Task: estimate the DD-r²SCAN result for As on Si's site next to C on O's site in alpha-quartz SiO2 [P3221] (in its lowest form at each charge) (remark: the supercell may bias an open shell's anisotropy; not checked against measurements).
Answer: dE_f/dε for biaxial strain in the (001) plane, tension positive, q = 0 -168 meV/%, minimum ∂E_form/∂ε over orientations, uniaxial tension along [100] with lateral relaxation, charge state 0 -110 meV/% and dE_f/dε for uniaxial stress ∥ [100] (ε > 0 in tension, q = 0, max. over orientations) -6 meV/%

Task: estimate the ωB97M-V/SMD//B3LYP-D4 result for the third transition state in the aqueous cleavage of the Si-O bond of SiF3-OSi(OH)3 (a cluster model of SiO2) by water (helped by F⁻) (3 further explicit waters, etchant at 1 mol/L, associative path; at this point: H transfer).
Answer: Si-O Wiberg bond order (bond to the leaving group) 0.44, IAO atomic charge at the Si centre 1.95 e and charge of the departing O atom in the intrinsic atomic orbital basis -0.92 e